Relaxed structures from a DFT study of an O vacancy near the interface of orthorhombic HfO2(100) on amorphous SiO2

They can include metastable forms and reference structures, such as a clean host or a free molecule. Learned potentials proposed many of the starting structures, and made any amorphous part.

A periodic cell (Hf100O347Si74, charge +2), relaxed in HSE06:
521
Lattice="11.312 11.2991 0 -11.2096 11.2991 0 0 0 25.829" pbc="T T T"
O -1.622 7.964 0.02
O -0.094 10.217 0.045
O -1.564 19.261 -0.001
O -0.054 21.524 0.044
O 2.919 17.306 0.145
O 2.87 6.007 0.157
O -6.327 7.65 0.211
O 4.943 7.636 0.209
O -4.496 12.368 0.154
O 6.77 12.362 0.169
O 0.334 6.754 0.332
O -4.027 8.84 0.273
O 7.243 8.836 0.261
O -1.937 13.194 0.292
O 9.321 13.196 0.304
O 0.39 18.052 0.314
O -8.823 10.914 0.39
O 2.45 10.908 0.389
O -6.35 15.43 0.43
O 4.914 15.426 0.458
Hf -8.809 13.127 0.941
Hf 2.462 13.121 0.944
Hf -2.124 15.397 0.938
Hf 1.139 16.247 0.943
Hf -2.186 4.104 0.956
Hf 1.085 4.946 0.95
Hf -7.72 9.287 1.073
Hf 3.545 9.27 1.062
Hf -0.014 8.564 1.19
Hf 0.045 19.861 1.173
Hf 4.616 5.868 1.274
Hf -4.457 10.678 1.262
Hf 6.809 10.664 1.266
Hf 4.666 17.18 1.263
Hf -3.072 7.368 1.403
Hf -0.784 11.898 1.431
Hf 10.472 11.899 1.439
Hf -5.331 14.076 1.351
Hf 5.94 14.074 1.373
Hf -3.011 18.66 1.385
O -2.505 10.698 1.761
O 8.757 10.697 1.774
O -6.992 12.891 1.795
O 4.282 12.881 1.805
O -0.332 14.981 1.845
O -0.399 3.692 1.862
O -4.715 6.17 1.885
O 1.851 8.423 1.898
O -4.653 17.467 1.87
O 1.904 19.714 1.896
O 2.009 3.379 2.439
O 5.316 10.045 2.414
O -5.947 10.051 2.41
O -3.536 14.605 2.416
O 7.731 14.608 2.44
O 2.083 14.671 2.45
O 0.936 1.083 2.464
O 1.001 12.372 2.453
O -1.317 19.185 2.536
O -2.408 5.582 2.581
O -7.104 7.873 2.635
O -1.377 7.895 2.558
O 4.156 7.864 2.627
O -2.343 16.868 2.555
O 3.222 5.553 2.657
O -0.264 10.179 2.676
O -4.748 12.304 2.724
O 3.294 16.852 2.657
O -0.213 21.473 2.677
O 6.532 12.29 2.751
O 0.793 17.398 2.931
O 0.722 6.11 2.952
O -3.783 8.625 2.994
O 7.48 8.633 2.976
O -8.25 10.673 3.036
O 3.023 10.67 3.049
O -5.916 15.267 3.041
O -1.494 1.609 3.132
O -1.434 12.906 3.115
O 5.363 15.245 3.075
Hf 0.258 2.819 3.613
Hf -4.23 5.082 3.643
Hf 2.416 7.285 3.594
Hf -6.62 11.8 3.597
Hf 4.646 11.793 3.598
Hf 0.332 14.111 3.601
Hf -4.175 16.361 3.614
Hf 2.479 18.581 3.591
Hf 9.241 9.635 3.695
Hf -2.024 9.65 3.701
Hf 5.63 8.543 3.946
Hf 3.412 4.032 3.998
Hf -0.996 6.274 4.007
Hf -5.63 8.551 3.957
Hf -10.006 10.829 3.977
Hf 1.261 10.819 3.978
Hf -3.286 13.085 4.006
Hf 7.978 13.1 4.034
Hf 3.488 15.336 4.005
Hf -0.925 17.543 3.984
O -0.961 4.21 4.536
O -5.46 6.486 4.485
O 5.824 6.495 4.469
O 1.249 8.73 4.508
O -3.196 11.04 4.533
O -7.745 13.237 4.474
O 3.568 13.243 4.498
O -0.877 15.495 4.52
O 1.31 20.038 4.497
O 8.109 11.046 4.589
O 0.492 1.265 5.045
O -6.221 10.308 5.024
O 5.06 10.31 5.048
O 0.585 12.567 5.027
O -3.931 14.826 5.046
O -1.665 19.328 5.014
O 2.733 5.786 5.106
O -1.724 8.069 5.051
O 7.337 14.849 5.078
O -2.758 17.043 5.149
O 2.811 17.086 5.103
O 1.663 3.517 5.22
O -2.827 5.807 5.198
O -7.335 8.044 5.238
O 3.928 8.042 5.224
O -0.584 10.327 5.248
O 1.746 14.811 5.221
O -5.057 12.577 5.308
O 6.225 12.583 5.337
O -0.56 21.61 5.26
O 0.161 6.492 5.736
O -4.345 8.786 5.684
O 6.941 8.788 5.656
O -8.83 11.028 5.736
O 2.461 11.023 5.741
O -6.568 15.523 5.707
O 4.704 15.527 5.747
O 0.243 17.781 5.711
O -2.068 13.295 5.75
O 9.17 13.302 5.803
Hf 4.545 6.29 6.23
Hf 0.076 8.586 6.249
Hf 0.152 19.865 6.222
Hf -2.185 4.077 6.265
Hf -4.436 10.84 6.267
Hf 6.835 10.836 6.254
Hf -8.931 13.071 6.268
Hf 2.382 13.07 6.274
Hf -2.122 15.328 6.255
Hf 4.612 17.617 6.256
Hf -3.146 18.614 6.483
Hf 1.348 5.092 6.645
Hf -3.168 7.402 6.577
Hf -7.628 9.63 6.596
Hf 3.65 9.628 6.601
Hf -0.873 11.908 6.596
Hf 10.346 11.881 6.628
Hf -5.376 14.152 6.637
Hf 1.448 16.389 6.626
Hf 5.871 14.152 6.668
O -4.815 17.401 7.038
O -4.86 6.209 7.113
O 1.927 8.522 7.129
O 1.976 19.788 7.127
O -0.377 3.924 7.188
O -2.618 10.785 7.167
O -7.108 13.026 7.182
O 4.192 12.985 7.248
O -0.29 15.264 7.177
O 8.577 10.763 7.328
O 0.784 1.124 7.62
O -1.397 7.935 7.632
O -5.884 10.208 7.648
O 0.901 12.417 7.585
O -1.359 19.178 7.576
O 3.14 5.625 7.673
O 5.448 10.174 7.699
O -3.598 14.696 7.694
O 7.665 14.75 7.732
O 3.22 16.934 7.683
O -2.511 5.674 7.811
O -6.987 7.943 7.839
O 4.29 7.925 7.8
O -0.254 10.165 7.797
O -2.444 16.911 7.76
O -0.209 21.405 7.779
O 1.967 3.358 7.923
O -4.713 12.442 7.949
O 2.077 14.652 7.915
O 6.58 12.451 7.994
O 7.476 8.308 8.224
O 0.768 6.226 8.338
O -3.761 8.533 8.328
O 0.865 17.53 8.32
O 3.122 10.731 8.41
O -8.226 10.784 8.369
O -1.455 13.029 8.424
O -5.972 15.218 8.413
O 5.32 15.235 8.44
O -1.571 1.661 8.484
Hf 2.498 7.394 8.839
Hf 9.168 9.435 8.78
Hf -4.278 16.473 8.837
Hf 0.16 2.862 8.947
Hf -4.342 5.246 8.89
Hf -2.063 9.701 8.855
Hf -6.489 11.935 8.927
Hf 0.268 14.131 8.905
Hf 2.575 18.694 8.856
Hf 4.835 11.871 9.013
Hf -10.072 10.784 9.116
Hf 1.238 10.757 9.129
Hf -0.974 17.551 9.099
Hf -1.088 6.402 9.162
Hf 5.682 8.638 9.209
Hf 3.413 4.013 9.307
Hf -5.581 8.686 9.278
Hf -3.308 13.211 9.325
Hf 7.922 13.381 9.3
Hf 3.497 15.304 9.347
O 5.697 6.575 9.622
O 1.2 8.711 9.641
O 1.265 20.06 9.636
O -5.584 6.594 9.681
O -1.009 4.329 9.796
O -0.916 15.579 9.818
O -3.008 11.22 9.954
O -7.696 13.255 9.959
O 0.712 12.503 10.076
O 3.688 13.226 10.053
O -1.482 19.287 10.126
O 0.567 1.194 10.161
O 2.728 5.802 10.231
O -1.702 8.138 10.217
O -6.141 10.438 10.245
O 2.804 17.093 10.234
O -0.585 10.343 10.331
O -2.816 17.238 10.305
O -0.758 21.658 10.275
O -2.878 5.949 10.376
O 3.872 8.136 10.434
O 5.173 10.324 10.386
O -3.925 15.006 10.373
O 7.302 15.022 10.418
O -7.397 8.167 10.505
O 7.5 9.286 10.474
O 1.59 3.522 10.595
O 6.448 12.556 10.581
O -5.054 12.755 10.591
O 1.685 14.8 10.592
O -4.291 8.934 10.945
O -0.007 6.526 11.002
O -6.549 15.615 11.031
O 0.125 17.807 10.984
O -2.098 2.207 11.057
O -9.044 10.823 11.119
O 2.256 10.819 11.09
O 4.712 15.583 11.061
O -2.132 13.506 11.175
Hf 4.436 6.39 11.377
Hf 0.103 8.63 11.414
Hf 4.502 17.684 11.424
Hf 0.221 19.911 11.383
Hf -2.233 4.267 11.478
Hf 2.214 12.849 11.491
Hf -9.002 12.863 11.497
Hf -2.2 15.572 11.462
Hf -4.547 10.938 11.64
Hf -2.919 18.908 11.595
Hf -1.274 11.704 11.657
Hf 10.224 11.807 11.652
Hf 1.261 5.274 11.834
Hf -3.068 7.539 11.822
Hf 1.317 16.524 11.847
Hf 6.656 10.739 11.886
O 6.417 6.63 11.993
O -4.899 6.353 12.142
Hf 5.948 14.311 12.112
Hf -5.303 14.362 12.081
O 1.81 8.197 12.253
Hf -7.9 9.482 12.282
Hf 3.281 9.495 12.311
O 8.485 11.221 12.266
O 1.881 19.514 12.269
O -0.418 3.988 12.482
O -0.404 15.288 12.495
O -2.825 11.034 12.57
O 0.332 12.786 12.575
O 0.403 1.526 12.683
O 3.047 5.839 12.807
O 3.077 17.099 12.816
O -1.384 19.542 12.774
O -1.406 8.154 12.859
O -0.309 10.277 12.902
O -7.691 12.357 12.913
O -2.404 17.231 12.854
O -0.23 21.623 12.903
O -2.511 5.772 12.959
O 7.121 8.763 13.012
O 3.447 12.308 12.983
O -6.652 7.742 13.132
O 4.572 7.824 13.056
O -6.087 10.39 13.053
O 6.064 12.522 13.11
O -5.085 12.595 13.11
O 1.949 3.362 13.242
O 5.064 10.36 13.225
O 1.932 14.593 13.244
O 7.484 15.08 13.21
O -3.822 15.319 13.159
Si 6.121 7.543 13.35
Si 0.35 2.946 13.435
Si 0.321 14.167 13.392
O -3.986 8.249 13.528
Si -5.177 7.216 13.555
O 4.579 14.685 13.569
O -6.628 14.759 13.568
O 0.865 17.147 13.746
O 0.84 5.839 13.755
Si -6.391 11.848 13.755
Si 4.746 11.85 13.829
Si -0.969 9.255 13.996
Si -3.378 16.67 14.038
Si -0.9 20.578 13.959
Si -3.473 5.138 14.128
O -8.561 9.865 14.128
O 2.623 9.883 14.147
Si 2.312 6.143 14.299
Si 2.337 17.428 14.3
Si 3.212 3.553 14.372
Si 3.202 14.815 14.369
O -4.547 17.772 14.459
O -4.811 5.988 14.59
O 0.29 8.678 14.809
O -0.244 13.97 14.836
O 0.354 19.993 14.761
O -0.236 2.769 14.873
O 9.141 9.574 15.041
O -2.093 9.608 15.099
Si 1.924 20.229 15.133
O 2.95 4.929 15.161
O 2.565 7.466 15.155
Si 1.849 8.923 15.168
O 2.955 16.198 15.151
O 2.595 18.751 15.158
O -6.449 12.001 15.376
O 4.766 12.028 15.443
O -8.348 13.676 15.429
O -2.569 16.4 15.395
O -2.586 4.984 15.46
O 2.861 13.672 15.464
O -10.843 11.654 15.941
O 0.408 11.602 15.963
Si -0.242 1.822 16.184
Si -0.207 13.07 16.177
Si -7.121 13.149 16.34
O -1.8 7.361 16.41
Si 4.086 13.181 16.393
O -1.711 18.691 16.423
O -6.183 14.479 16.498
O 5.025 14.508 16.542
Si -2.094 8.949 16.597
O -1.755 12.881 16.582
O 9.509 12.931 16.551
Si -2.04 20.271 16.577
O 1.827 20.851 16.64
Si -1.894 5.782 16.704
O 1.78 9.521 16.684
Si -1.842 17.106 16.68
O -0.496 5.04 17.045
O -0.464 16.319 16.99
Si 0.551 10.47 17.139
Si 0.613 21.81 17.105
O 0.541 2.659 17.315
O 0.585 13.949 17.273
O -3.75 14.414 17.27
O 7.475 14.403 17.273
O -0.81 21.03 17.316
O -3.518 9.153 17.39
O 7.743 9.174 17.365
O -0.856 9.671 17.372
Si -5.208 14.911 17.713
Si 6.03 14.919 17.741
O -7.553 12.713 17.84
Si -2.566 13.498 17.83
Si 8.685 13.508 17.813
O 3.661 12.738 17.89
O -2.633 16.888 18.048
Si -0.234 3.837 18.112
O -2.686 5.583 18.078
Si -0.178 15.131 18.074
O -5.162 16.486 18.108
O 6.094 16.488 18.148
O -10.37 11.315 18.468
O 0.889 11.298 18.486
O 8.069 12.278 18.639
O -1.595 3.127 18.667
O -3.204 12.289 18.668
O -1.525 14.425 18.664
Si 7.041 8.932 18.844
Si -4.217 8.922 18.863
Si -3.964 5.828 18.994
O -5.683 14.076 19.006
O 5.569 14.075 19.034
Si -3.916 17.131 18.962
O -5.829 9.063 19.149
O 5.43 9.064 19.141
O 7.289 7.402 19.242
O 0.65 4.329 19.337
O -3.973 7.396 19.282
Si -6.983 13.171 19.309
Si 4.268 13.176 19.346
O 0.72 15.65 19.281
O 1.262 6.896 19.674
O 1.331 18.201 19.653
O -3.494 9.954 19.87
O 7.763 9.962 19.855
Si 8.46 11.41 19.937
Si 0.371 22.237 19.934
Si 0.318 10.935 19.954
O -1.227 11.269 20.032
O 10.034 11.264 20.021
Si -2.802 11.402 19.95
O 0.582 20.658 20.023
O 0.525 9.357 20.066
O -6.522 11.864 20.108
O 4.741 11.859 20.122
Si 1.208 16.739 20.334
O -3.818 5.076 20.407
Si 1.151 5.436 20.363
O -8.198 8.74 20.397
O 3.062 8.727 20.39
O -7.94 13.979 20.353
O 3.321 13.974 20.402
O -3.777 16.385 20.378
Si 1.583 19.534 20.539
Si 1.53 8.228 20.557
Si -6.592 8.799 20.577
Si 4.668 8.789 20.57
O 2.619 5.107 20.912
O 2.667 16.406 20.906
O -10.228 11.746 21.117
O 1.038 11.754 21.125
O 8.017 12.219 21.236
O -6.143 15.653 21.196
O 5.115 15.671 21.212
O 5.175 7.439 21.312
O -6.087 7.451 21.323
O -3.247 12.196 21.254
Si 3.553 3.91 21.405
Si 3.603 15.223 21.427
O 0.222 16.821 21.62
O 0.17 5.517 21.652
O -6.202 9.934 21.67
O 5.06 9.918 21.668
Si -6.536 11.5 21.688
Si 4.731 11.484 21.699
Si -4.639 15.931 21.663
Si 6.619 15.933 21.687
O 1.06 7.933 22.084
O 1.09 19.242 22.059
O -3.979 14.583 22.232
O -7.96 11.745 22.349
O 7.261 14.579 22.263
O 3.31 11.731 22.363
Si -3.988 12.989 22.404
Si 7.277 12.983 22.41
Si -9.53 11.961 22.538
Si 1.74 11.958 22.546
O -5.486 12.403 22.517
O 5.789 12.374 22.53
O -4.774 5.792 22.819
Si 0.441 6.616 22.813
O -4.722 17.082 22.802
Si 0.488 17.917 22.788
Si -5.808 7.039 22.863
Si 5.452 7.029 22.854
O 3.353 3.665 23.001
O 3.406 14.988 23.023
O 1.375 2.131 23.146
O 1.443 13.429 23.153
O 4.078 6.694 23.623
O 4.129 18.007 23.63
O -0.915 6.752 23.674
O -5.098 8.238 23.72
O 6.161 8.226 23.713
O -10.032 10.882 23.652
O 1.234 10.877 23.654
O -0.866 18.041 23.652
O 1.603 6.208 23.844
O -3.141 12.714 23.761
O 8.125 12.708 23.769
O 1.654 17.523 23.821
Si 2.503 2.842 24.108
Si 2.565 14.141 24.119
Si 2.817 6.943 24.635
Si 2.859 18.254 24.63
O -7.904 13.035 24.948
O 3.375 13.037 24.954
O 2.649 8.466 25.151
Si -5.394 8.684 25.22
Si 5.872 8.672 25.216
Si -10.123 11.065 25.234
Si 1.148 11.057 25.236
Si -1.064 17.716 25.238
O 2.688 19.774 25.155
Si -1.12 6.42 25.257
Si -3.308 13.213 25.255
Si 7.952 13.21 25.264
O 1.869 3.565 25.48
O -0.629 4.772 25.517
O 1.928 14.858 25.489
O -0.57 16.069 25.503
O -6.064 10.102 25.626
O 5.201 10.09 25.627
O -3.797 14.708 25.624
O 7.458 14.703 25.639
O 0.581 1.227 25.769
O -2.663 5.875 25.812
O 0.644 12.521 25.766
O -2.605 17.17 25.794
